Task: estimate the isotropic Eliashberg theory in r2SCAN result for Tb4As3 [I-43d].
Answer: r2SCAN-based critical temperature within the isotropic Migdal–Eliashberg formalism 4.7 K

Task: estimate the isotropic Eliashberg theory in r2SCAN result for monoclinic Ti<sub>4</sub>N<sub>3</sub> [#13].
Answer: r2SCAN-based critical temperature within the isotropic Migdal–Eliashberg formalism 0.5 K

Task: estimate the isotropic Eliashberg theory in r2SCAN result for orthorhombic ScC [#59].
Answer: r2SCAN-based critical temperature within the isotropic Migdal–Eliashberg formalism 4.4 K

Task: estimate the isotropic Eliashberg theory in r2SCAN result for Ti2Pt15Sn3 [R-3m].
Answer: r2SCAN-based critical temperature within the isotropic Migdal–Eliashberg formalism 0.0 K

Q: What does isotropic Eliashberg theory in r2SCAN give for Ti3C2Se [P-3m1]?
A: The r2SCAN-based critical temperature within the isotropic Migdal–Eliashberg formalism is 0.0 K.

Q: What does isotropic Eliashberg theory in r2SCAN give for tetragonal In<sub>4</sub>SeS<sub>4</sub> [#87]?
A: The r2SCAN-based critical temperature within the isotropic Migdal–Eliashberg formalism is 1.0 K.

Q: What does isotropic Eliashberg theory in r2SCAN give for tetragonal Zr<sub>2</sub>Nb<sub>3</sub>In [#123]?
A: The r2SCAN-based critical temperature within the isotropic Migdal–Eliashberg formalism is 11.0 K.

Q: What does isotropic Eliashberg theory in r2SCAN give for Zr3Mo3SiC5 [R3m]?
A: The r2SCAN-based critical temperature within the isotropic Migdal–Eliashberg formalism is 5.3 K.